r2SCAN gives cuspidine-type Nd4Ga2O9 (remark: 4f levels left out) a calculated band gap of 4.1 eV. r²SCAN+rVV10 predicts that the (101) surface of CuSbTe (#12) has a vacuum work function of 4.8 eV.